{"formula": "H interstitial in amorphous InGaZnO4", "case": "E_F at CBM, ½H2 as reference state, 168-atom structure no. 4", "xc": "DFT (r2SCAN)", "remark": "a learned potential made the glass; the activation energy is too high, to judge by measurements", "ΔE_f(min) + ΔE_m(long-range) for charge state +1 [eV]": 0.20}
{"formula": "an O vacancy in amorphous Ga-Zn oxide (Ga:Zn = 2:1)", "case": "168-atom sample no. 4, Fermi level at the conduction band minimum, against ½O2", "xc": "HISS", "remark": "a learned potential made the glass; not checked against measurements", "ΔE_f(min) + ΔE_m(long-range) for charge state +2 [eV]": 6.18}
{"formula": "V_O in amorphous In-Ga-Zn-O (In:Ga:Zn = 1:2:1 at. ratio)", "case": "E_F at CBM, ½O2 as reference state, 171-atom structure no. 7", "xc": "DFT (r2SCAN)", "remark": "a learned potential made the glass; not checked against measurements", "ΔE_f(min) + ΔE_m(long-range) for charge state +2 [eV]": 3.95}
{"formula": "interstitial H in amorphous In-W oxide (In:W = 14:1)", "case": "156-atom sample no. 1, Fermi level at the conduction band minimum, against ½H2", "xc": "DFT (r2SCAN)", "remark": "a learned potential made the glass; the activation energy is too high, to judge by measurements", "ΔE_f(min) + ΔE_m(long-range) for charge state +1 [eV]": -0.12}
{"formula": "V_O in amorphous In-Ga-Zn-O (In:Ga:Zn = 4:2:3 at. ratio)", "case": "E_F at CBM, ½O2 as reference state, 168-atom structure no. 5", "xc": "HISS", "remark": "a learned potential made the glass; not checked against measurements", "ΔE_f(min) + ΔE_m(long-range) for charge state +2 [eV]": 4.60}
{"formula": "a-In-Ga-Zn-O (In:Ga:Zn = 3:2:1) containing an H_i defect", "case": "E_F at CBM, ½H2 as reference state, 174-atom structure no. 5", "xc": "hybrid DFT (HSE06)", "remark": "a learned potential made the glass; the activation energy is too high, to judge by measurements", "ΔE_f(min) + ΔE_m(long-range) for charge state +1 [eV]": 0.14}
{"formula": "interstitial H in amorphous In-Ga-Zn oxide (In:Ga:Zn = 5:1:6)", "case": "162-atom sample no. 5, Fermi level at the conduction band minimum, against ½H2", "xc": "HISS", "remark": "a learned potential made the glass; the activation energy is too high, to judge by measurements", "ΔE_f(min) + ΔE_m(long-range) for charge state +1 [eV]": 0.32}
{"formula": "V_O in amorphous In-Ga-Zn-O (In:Ga:Zn = 10:1:1 at. ratio)", "case": "E_F at CBM, ½O2 as reference state, 177-atom structure no. 3", "xc": "HSE06 (relaxed in HSE06)", "remark": "a learned potential made the glass; not checked against measurements; corrected for the glass's own relaxation", "ΔE_f(min) + ΔE_m(long-range) for charge state +2 [eV]": 2.30}
{"formula": "hydrogen interstitial (H_i) in amorphous In-Ga oxide with In:Ga = 3:1", "case": "sample-averaged, E_F = CBM, ½H2 reference", "xc": "HSE06 (relaxed in HSE06)", "remark": "a learned potential made the glass; the activation energy is too high, to judge by measurements", "ΔE_f(min) + ΔE_m(long-range) for charge state +1 [eV]": -0.01}
{"formula": "a-In-Ga-Zn-O (In:Ga:Zn = 2:2:1) containing an H_i defect", "case": "E_F at CBM, ½H2 as reference state, 168-atom structure no. 1", "xc": "DFT (r2SCAN)", "remark": "a learned potential made the glass; the activation energy is too high, to judge by measurements", "ΔE_f(min) + ΔE_m(long-range) for charge state +1 [eV]": 0.12}
{"formula": "a-In-Ga-Zn-O (In:Ga:Zn = 1:1:4) containing an H_i defect", "case": "sample-averaged, E_F = CBM, ½H2 reference", "xc": "DFT (r2SCAN)", "remark": "a learned potential made the glass; the activation energy is too high, to judge by measurements", "ΔE_f(min) + ΔE_m(long-range) for charge state +1 [eV]": 0.07}
{"formula": "hydrogen interstitial (H_i) in amorphous Ga-Zn oxide with Ga:Zn = 1:2", "case": "E_F at CBM, ½H2 as reference state, 156-atom structure no. 2", "xc": "DFT (r2SCAN)", "remark": "a learned potential made the glass; the activation energy is too high, to judge by measurements", "ΔE_f(min) + ΔE_m(long-range) for charge state +1 [eV]": 0.29}
{"formula": "V_O in amorphous In-Ga-Zn-O (In:Ga:Zn = 2:1:2 at. ratio)", "case": "E_F at CBM, ½O2 as reference state, 161-atom structure no. 5", "xc": "HISS", "remark": "a learned potential made the glass; not checked against measurements; corrected for the glass's own relaxation", "ΔE_f(min) + ΔE_m(long-range) for charge state +2 [eV]": 4.38}
{"formula": "a-In-Ga-Zn-O (In:Ga:Zn = 2:3:1) containing an H_i defect", "case": "E_F at CBM, ½H2 as reference state, 174-atom structure no. 8", "xc": "DFT (r2SCAN)", "remark": "a learned potential made the glass; the activation energy is too high, to judge by measurements", "ΔE_f(min) + ΔE_m(long-range) for charge state +1 [eV]": 0.20}
{"formula": "an O vacancy in amorphous In-Ga-Zn oxide (In:Ga:Zn = 3:1:1)", "case": "168-atom sample no. 5, Fermi level at the conduction band minimum, against ½O2", "xc": "DFT (r2SCAN)", "remark": "a learned potential made the glass; not checked against measurements; corrected for the glass's own relaxation", "ΔE_f(min) + ΔE_m(long-range) for charge state +2 [eV]": 2.80}
{"formula": "V_O in amorphous In-Ga-Zn-O (In:Ga:Zn = 5:1:3 at. ratio)", "case": "E_F at CBM, ½O2 as reference state, 168-atom structure no. 5", "xc": "DD-PBE0", "remark": "a learned potential made the glass; not checked against measurements", "ΔE_f(min) + ΔE_m(long-range) for charge state +2 [eV]": 3.47}
{"formula": "interstitial H in amorphous In-Ga-Zn oxide (In:Ga:Zn = 3:1:2)", "case": "168-atom sample no. 1, Fermi level at the conduction band minimum, against ½H2", "xc": "HSE06 (relaxed in HSE06)", "remark": "a learned potential made the glass; the activation energy is too high, to judge by measurements", "ΔE_f(min) + ΔE_m(long-range) for charge state +1 [eV]": -0.23}
{"formula": "V_O in amorphous In-Ga-Zn-O (In:Ga:Zn = 2:1:1 at. ratio)", "case": "E_F at CBM, ½O2 as reference state, 171-atom structure no. 7", "xc": "HSE06 (relaxed in HSE06)", "remark": "a learned potential made the glass; not checked against measurements; corrected for the glass's own relaxation", "ΔE_f(min) + ΔE_m(long-range) for charge state +2 [eV]": 2.93}
{"formula": "hydrogen interstitial (H_i) in amorphous In-Ga oxide with In:Ga = 1:1", "case": "E_F at CBM, ½H2 as reference state, 180-atom structure no. 8", "xc": "HSE06 (relaxed in HSE06)", "remark": "a learned potential made the glass; the activation energy is too high, to judge by measurements", "ΔE_f(min) + ΔE_m(long-range) for charge state +1 [eV]": 0.55}
{"formula": "hydrogen interstitial (H_i) in amorphous In-Zn oxide with In:Zn = 1:3", "case": "E_F at CBM, ½H2 as reference state, 153-atom structure no. 5", "xc": "DD-PBE0", "remark": "a learned potential made the glass; the activation energy is too high, to judge by measurements; the highest saddle's energy is only estimated", "ΔE_f(min) + ΔE_m(long-range) for charge state +1 [eV]": 0.47}
{"formula": "V_O in amorphous In-Ga-O (In:Ga = 1:5 at. ratio)", "case": "E_F at CBM, ½O2 as reference state, 180-atom structure no. 8", "xc": "HSE06 (relaxed in HSE06)", "remark": "a learned potential made the glass; not checked against measurements", "ΔE_f(min) + ΔE_m(long-range) for charge state +2 [eV]": 4.23}
{"formula": "hydrogen interstitial (H_i) in amorphous In-Zn oxide with In:Zn = 1:2", "case": "E_F at CBM, ½H2 as reference state, 156-atom structure no. 7", "xc": "HISS", "remark": "a learned potential made the glass; the activation energy is too high, to judge by measurements; a lower path may be missing", "ΔE_f(min) + ΔE_m(long-range) for charge state +1 [eV]": 0.41}
{"formula": "V_O in amorphous In-Ga-Zn-O (In:Ga:Zn = 1:3:6 at. ratio)", "case": "E_F at CBM, ½O2 as reference state, 154-atom structure no. 4", "xc": "hybrid DFT (HSE06)", "remark": "a learned potential made the glass; not checked against measurements; corrected for the glass's own relaxation", "ΔE_f(min) + ΔE_m(long-range) for charge state +2 [eV]": 3.88}
{"formula": "hydrogen interstitial (H_i) in amorphous In-Zn oxide with In:Zn = 5:1", "case": "E_F at CBM, ½H2 as reference state, 174-atom structure no. 4", "xc": "HSE06 (relaxed in HSE06)", "remark": "a learned potential made the glass; the activation energy is too high, to judge by measurements", "ΔE_f(min) + ΔE_m(long-range) for charge state +1 [eV]": -0.18}
{"formula": "a-In-Ga-Zn-O (In:Ga:Zn = 2:1:3) containing an H_i defect", "case": "sample-averaged, E_F = CBM, ½H2 reference", "xc": "DFT (r2SCAN)", "remark": "a learned potential made the glass; the activation energy is too high, to judge by measurements", "ΔE_f(min) + ΔE_m(long-range) for charge state +1 [eV]": -0.07}
{"formula": "H interstitial in amorphous In2O3", "case": "E_F at CBM, ½H2 as reference state, 180-atom structure no. 7", "xc": "DD-PBE0", "remark": "a learned potential made the glass; the activation energy is too high, to judge by measurements", "ΔE_f(min) + ΔE_m(long-range) for charge state +1 [eV]": 0.04}
{"formula": "hydrogen interstitial (H_i) in amorphous In-Zn oxide with In:Zn = 1:5", "case": "E_F at CBM, ½H2 as reference state, 150-atom structure no. 5", "xc": "DFT (r2SCAN)", "remark": "a learned potential made the glass; the activation energy is too high, to judge by measurements", "ΔE_f(min) + ΔE_m(long-range) for charge state +1 [eV]": 0.00}
{"formula": "V_O in amorphous In-Ga-O (In:Ga = 1:2 at. ratio)", "case": "E_F at CBM, ½O2 as reference state, 180-atom structure no. 8", "xc": "HSE06 (relaxed in HSE06)", "remark": "a learned potential made the glass; not checked against measurements; corrected for the glass's own relaxation; a lower path may be missing", "ΔE_f(min) + ΔE_m(long-range) for charge state +2 [eV]": 4.16}
{"formula": "an O vacancy in amorphous Ga-Zn oxide (Ga:Zn = 1:1)", "case": "162-atom sample no. 7, Fermi level at the conduction band minimum, against ½O2", "xc": "DFT (r2SCAN)", "remark": "a learned potential made the glass; not checked against measurements", "ΔE_f(min) + ΔE_m(long-range) for charge state +2 [eV]": 4.58}
{"formula": "hydrogen interstitial (H_i) in amorphous Ga-Zn oxide with Ga:Zn = 5:1", "case": "E_F at CBM, ½H2 as reference state, 174-atom structure no. 8", "xc": "DFT (r2SCAN)", "remark": "a learned potential made the glass; the activation energy is too high, to judge by measurements", "ΔE_f(min) + ΔE_m(long-range) for charge state +1 [eV]": 0.93}
{"formula": "H interstitial in amorphous Ga2O3", "case": "E_F at CBM, ½H2 as reference state, 180-atom structure no. 8", "xc": "HSE06 (relaxed in HSE06)", "remark": "a learned potential made the glass; the activation energy is too high, to judge by measurements", "ΔE_f(min) + ΔE_m(long-range) for charge state +1 [eV]": 1.31}
{"formula": "hydrogen interstitial (H_i) in amorphous In-Zn oxide with In:Zn = 2:1", "case": "E_F at CBM, ½H2 as reference state, 168-atom structure no. 7", "xc": "DFT (r2SCAN)", "remark": "a learned potential made the glass; the activation energy is too high, to judge by measurements", "ΔE_f(min) + ΔE_m(long-range) for charge state +1 [eV]": -0.27}